DFT results

Task: estimate the r2SCAN+rVV10 result for monoclinic MnBiSe2I in C2/m (remark: not the ground state).
Answer: largest on-site spin moment 4.581 μB

Task: estimate the DFT (PBEsol) result for the (010) surface of RbGaP in C2/m (4.0 Å film).
Answer: calculated minimum direct band gap 0.584 eV

Task: estimate the revTPSS result for rhombohedral HgIn4P4S in R3m (remark: doubtful: it includes the strain energy of another functional's geometry).
Answer: ΔH_f -0.15 eV per atom

Q: What does PET-OMAD-S (machine-learned potential) give for Au2Al in Fm-3m?
A: The atomic volume is 18.0 Å³/atom.

Q: What does r2SCAN meta-GGA give for In3Te4 in R-3m?
A: The mean density of states in a window of roughly ±0.4 eV centred on E_F is 0.221 states/eV per atom.

Task: estimate the r2SCAN+SOC result for orthorhombic ordered WSe0.5Te1.5 in Pmc21 (remark: doubtful: it includes the strain energy of another functional's geometry).
Answer: ΔH_f -0.17 eV per atom

Q: What does HSE06 hybrid DFT give for Li2Ga2SeS3 in C2?
A: The optical transition energy (median) is 7.606 eV and the alloy formation enthalpy from the I-42d parent compounds LiGaS2 and LiGaSe2 is 3.792 meV per atom.

Q: What does DFT (PBEsol) give for KNa2YBr5Cl in P1 (remark: doubtful)?
A: The harmonic mean of the directional hole effective masses is 6.767 mₑ.

Q: What does rev-vdW-DF2 give for rhombohedral VTa2NbC4 in R-3m?
A: The mean density of states in a window of roughly ±0.4 eV centred on E_F is 0.397 states/eV per atom.

Q: What does DFT (PBEsol) give for monoclinic Ba2MgAl2As4(010) surface in C2/m (6.1 Å film) (remark: doubtful: the cell's symmetry or starting geometry may have kept it from a lower structure)?
A: The electron work function is 3.47 eV.

Task: estimate the WC result for CsAsF4 in C2 (remark: doubtful).
Answer: harmonic mean of the directional hole effective masses 5.834 mₑ

Task: estimate the r2SCAN+rVV10 result for hexagonal CsMnBr3 in P63/mmc (remark: not the ground state).
Answer: ΔH_f -1.82 eV per atom

Task: estimate the rSCAN result for SnGe in Pmma (remark: doubtful: it includes the strain energy of another functional's geometry).
Answer: ΔH_f 0.07 eV per atom

Q: What does HSE06 hybrid DFT give for substitutional Ba on the Rb site in monoclinic Cs3RbCu2As2 in Pm (1 in 4) (remark: doubtful)?
A: The total spin moment per cell is 0.500 μB and the largest on-site spin moment is 0.020 μB.

Q: What does DFT (PBEsol) give for monoclinic Co3Ni2AgAl15 in Cm?
A: The average nearest-neighbor distance around Ni (CN = 6) is 2.518 Å and the average nearest-neighbor distance around Ag (CN = 6) is 2.593 Å.

Task: estimate the DFT-LDA result for Mg8PdAu2 in Immm.
Answer: mean density of states in a window of roughly ±0.4 eV centred on E_F 0.342 states/eV per atom

Q: What does HSE06 hybrid DFT give for the (100) surface of SrCaGe in P4/nmm (17.1 Å film)?
A: The valence band maximum below the vacuum level is 2.97 eV.

Task: estimate the DFT (PBEsol) result for Ga substituting for Si in HfWSi in Pnma (1 in 8).
Answer: mean density of states in a window of roughly ±0.4 eV centred on E_F 0.359 states/eV per atom

Task: estimate the optPBE-vdW result for monoclinic TaW3Mo3N7 in Cm.
Answer: mean density of states in a window of roughly ±0.4 eV centred on E_F 0.496 states/eV per atom

Task: estimate the PET-OMat-S (machine-learned potential) result for tetragonal LaPb(001) surface in I41/amd (11.0 Å film).
Answer: surface energy 0.47 J m⁻²

Q: What does SG4 give for neutral antisite In on the Au sublattice (10-fold site) in monoclinic Au4In2Sb in P21/m (28-atom cell)?
A: The mean density of states in a window of roughly ±0.4 eV centred on E_F is 0.407 states/eV per atom.

Q: What does HSE06 hybrid DFT give for monoclinic Nb4Ru5Co(100) surface in C2/m (13.3 Å film) (remark: doubtful: it includes the strain energy of another functional's geometry)?
A: The surface energy is 3.02 J m⁻².

Task: estimate the r2SCAN meta-GGA result for Mo3VS3Se5 in P3m1.
Answer: mean density of states in a window of roughly ±0.4 eV centred on E_F 0.194 states/eV per atom, spin polarization P close to the Fermi level -14.81 % and largest on-site spin moment 1.042 μB

Task: estimate the DFT (PBEsol) result for trigonal CoNiCu4(11-20) surface in P3m1 (3.7 Å film) (remark: doubtful: the result may have an error that comes from the set-up or the analysis).
Answer: largest on-site spin moment 1.925 μB

Q: What does HSE06 hybrid DFT give for substitutional Cu on the Co site in rhombohedral Co3NiAs3S5 in R3 (1 in 6)?
A: The substitution energy is 0.49 eV.

Task: estimate the rVV10 result for monoclinic Hf2ZrTaS8 in C2/m.
Answer: atomic volume 22.0 Å³/atom

Task: estimate the MACE-MPA-0 (machine-learned potential) result for monoclinic Ca4Zn2N2BiSb in Pm.
Answer: atomic volume 22.4 Å³/atom

Q: What does PET-OMat-S (machine-learned potential) give for tetragonal BaNiPdP4 in I-4m2?
A: The alloy formation enthalpy from the I4/mmm parent compounds BaPd2P4 and BaNi2P4 is 10.58 meV per atom.

Q: What does HSE12 give for Au substituting for Cu in IrCuZn6 in Pmm2 (1 in 4)?
A: The mean density of states in a window of roughly ±0.4 eV centred on E_F is 0.222 states/eV per atom.

Task: estimate the r2SCAN meta-GGA result for cubic HfAuCuZn(110) surface in F-43m (4.5 Å film).
Answer: surface energy 1.43 J m⁻²

Task: estimate the optB86b-vdW result for an ultrathin sheet of monoclinic ordered Sn0.5Ge0.5Se in P21/m (2 layers).
Answer: electron affinity χ 3.72 eV

Task: estimate the PET-OMat-S (machine-learned potential) result for tetragonal VRuGa in I4mm.
Answer: shear modulus (VRH average) 80.82 GPa, E_VRH 212.0 GPa, elastic stiffness c11 270.4 GPa, elastic stiffness c12 173.6 GPa, elastic stiffness c13 144.5 GPa and elastic stiffness c33 232.2 GPa